Calculated properties

| Compound | Space group | Case | Functional | Remark | Result |
|---|---|---|---|---|---|
| ordered Hf₀.₅Zr₀.₅O₂ | Pc | Ti_Hf–Mg_Hf complex, polar orthorhombic phase, Hf and Zr in alternate (001) planes, charge -1, spin 1/2, about C1 symmetry, nucleus: Zr with 7 O at 2.03 to 2.29 Å, 2.29 Å from the atom with the most spin | DD-PBE0 on HSE06 geometries | this charge is never the stable one; the isotropic part lacks core polarization | anisotropic component (A∥ − A_iso)/2 of the ⁹¹Zr hyperfine tensor -0.20 MHz |
| grain boundary diffusion of O in bcc Ta along the Σ3(112)[1-10] symmetric tilt boundary | - | - | DFT (PBEsol) | the same calculation in r2SCAN missed its lab check | Q along [1-10] (formation + migration) 1.48 eV; Q along [11-1] (formation + migration) 1.46 eV; activation energy in the easiest direction minus the bulk value 0.43 eV; Ea,gb(min) − Ea,bulk + ΔE_seg 0.07 eV |
| CH₂ on Ru(0001) precovered with 1.3 ethylbenzene molecules per nm² | - | 1.59 nm² cell, PhEt: ethylbenzene | rev-vdW-DF2 | - | smallest bond length between C of the adsorbate and Ru of the surface 2.06 angstrom; smallest bond length between H of the adsorbate and Ru of the surface 1.80 angstrom; longest C-H bond length in the adsorbate 1.23 angstrom |
| pristine cobalt (0001) substrate | - | surface Co atom (bonded to 9 Co, and to O of the adsorbate; 0.1 Å above the adsorbate-free surface's top heavy atom; one of 2 alike) beside intact adsorbed butanal, at a coverage of 1.19/nm² | RPBE ΔSCF on r2SCAN+rVV10 geometries | its lab check passed, but had no case like this; about the mean of a spin-split line | binding energy offset of the cobalt 2p3/2 photoemission peak from the substrate's own peak -0.14 eV |
| amorphous Ga-Zn oxide (Ga:Zn = 2:1) | - | O atom (bonded to 2 Ga and 1 Zn; 3.01 Å from the defect) (the higher in coupling of 2 such) at an O vacancy holding one H (charge +1; as H on metal; the missing O was bonded to 2 Ga and 1 Zn; nearest metals Ga at 1.7 Å, Zn at 3.0 Å, Ga at 3.0 Å, Ga at 3.2 Å and Ga at 3.5 Å) | LAK on r2SCAN geometries | such values missed their lab check; a learned potential made the glass; includes a lasting rearrangement of the glass | oxygen-17 quadrupolar coupling C_Q 4.81 MHz |
| gas-phase dissociation ScPhCl2⁺ (rearranged) → ScCl2⁺ + Ph | - | - | ωB97M-V//ωB97X-D3(BJ) | not checked against measurements | D(0 K) 2.53 eV |
| gas-phase reaction Ni(dmap)2 + CH₃ → Ni(CH₃N(CH₃)CH₂C(CH₃)O)(dmap) + CH₄ | - | dmap: 1-dimethylamino-2-propoxide | PBE0-D3(BJ)//ωB97X-D3(BJ) | the same calculation in ωB97M-V missed its lab check on activation energies | H(TS) − H(separated reactants) at 298 K on the doublet (S = 1/2) surface 3.8 kJ/mol |
| hydroxylated rutile SnO₂(110) with 4.7 terminal OH and 4.7 bridging OH per nm² | - | reaction OH* + HCOOH → O2CH* + H2O (surface group's replacement), 1.29 nm² surface cell | rev-vdW-DF2//r2SCAN+rVV10 | not checked against measurements; sensitive to the slab's thickness | adsorption energy before reaction, E(adsorbed) − E(separated) -0.64 eV; reaction energy ΔE, separated reactants → separated products 0.11 eV; best-site reaction energy including product desorption, from separated reactants to separated products (best of the sites found) -0.10 eV; energy of the adsorbed products relative to the separated reactants, before desorption -0.64 eV; desorption energy E_des (gaseous product) 0.74 eV |
| Si-terminated PtSi(011) (axes b < a < c) precovered with 6.3 Cl per nm² with one more adsorbed Cl atom | - | surface cell area 1.58 nm² | RPBE//rev-vdW-DF2 | the same calculation in rev-vdW-DF2 missed its lab check on clean surfaces; the layer rearranges into a higher form than its reference, and a lower one may exist | adsorption energy E_ads (negative = bound) -1.77 eV; weakening of adsorption relative to the clean surface (positive if weaker) 1.72 eV |
| an extra Ir atom in amorphous HfAl2O5 | - | charge -1, Fermi level at mid-gap, mean over cells' lowest sites | r2SCAN meta-GGA | not checked against measurements; a learned potential made the glass; the glass settled further in some cells | insertion energy relative to bulk Ir 4.03 eV; solution energy (atomic Ir reference) -3.08 eV |
| Ge | - | Bi_Ge–Bi_Ge complex, most stable configuration of each charge state | r2SCAN meta-GGA | - | minimum principal component of the elastic dipole tensor for q = 0 (positive = expansive) 12.2 eV; P2 (q = 0), elastic dipole tensor eigenvalue with P1 ≤ P2 ≤ P3 (positive for expansion) 16.1 eV; largest eigenvalue of the defect force-dipole tensor at charge 0 (positive when the defect expands the lattice) 16.1 eV |
| CO₂ on Si(100)-(2×1) where every dimer carries one NH₂ on one atom and one H on the other, the NH₂ always on the same side of the row | - | intact molecule, surface coverage 0.85 nm^-2 | r2SCAN+rVV10 | not checked against measurements; at best metastable, as a reacted form is lower in r2SCAN+rVV10 | adsorption energy (negative if bound) -0.26 eV |
| ZnSe (F-43m) with Ga on 6.25% of the Zn sites (1.4×10²¹ cm⁻³) | - | periodic array of neutral dopants, at the undoped r2SCAN lattice, no spin-orbit coupling | TASK on r2SCAN geometries | not checked against measurements; its carriers are neither clearly free nor bound; the conduction band edge is ill-defined | doping-induced conduction band edge shift ΔEc for the lowest split level (majority spin) -0.745 eV; percentage spectral weight in the lowest-lying majority-spin level of the split conduction band bottom 54 %; doping-induced conduction band edge shift ΔEc for the second split level from the bottom (majority spin) 0.495 eV; share of spectral weight in the second-lowest sublevel of the split CBM, majority spin 45 % |
| hydroxylated (-111) surface of monoclinic ZrO₂ with 4.5 bridging OH groups per nm² | - | O atom (bonded to H and C, and to Zr of the surface; donating an H bond to O) of intact adsorbed BuOH, at a coverage of 0.75/nm² | r2SCAN ΔSCF on r2SCAN+rVV10 geometries | not checked against measurements; a bond of the surface opens | core-level O 1s binding-energy shift (relative to O bonded to H and C in gaseous BuOH) -1.51 eV; initial-state part of the O 1s shift (relative to O bonded to H and C in gaseous BuOH) 0.71 eV; final-state (screening) part of the O 1s shift (relative to O bonded to H and C in gaseous BuOH) -2.22 eV |
| reaction Si₃H₈* → SiH₃SiH₂* + SiH₃* on Si-terminated tetragonal WSi₂(112) precovered with 4.0 N(CH₃)₂ per nm² | - | surface cell area 1.24 nm² | rev-vdW-DF2 | - | stretched Si–Si distance of the dissociating bond in the transition state 2.58 angstrom; transition-state imaginary-mode wavenumber with immobile slab atoms, sign dropped 139 cm-1; Bader charge on the adsorbate in the transition state (net) -0.05 e; ZPVE correction to the forward barrier height 0.01 eV |
| lone Si atom on free-standing monolayer h-BN with one B vacancy whose 3 bordering atoms are exchanged for O | - | - | RPBE-D3(0) on r2SCAN+rVV10 geometries | r2SCAN+rVV10 missed the one such barrier measured; bonds of the sheet break open; the atom probably desorbs more easily than it passes; partly strain, at r2SCAN+rVV10's lattice constant | energy barrier for passing through the sheet from the landing site 2.20 eV |